At the DFT-LDA level, Nb<sub>3</sub>CrAl<sub>2</sub>C<sub>2</sub> (P3m1) (remark: doubtful: it includes the strain energy of another functional's geometry) shows an E<sub>form</sub> of -0.5 eV/atom.
At the GFN1-xTB (tight binding) level, Ti<sub>2</sub>V<sub>2</sub>C<sub>3</sub> (C2/m) (-0.75% biaxial strain in the (001) plane) shows a volume per atom of 10 Å³ per atom.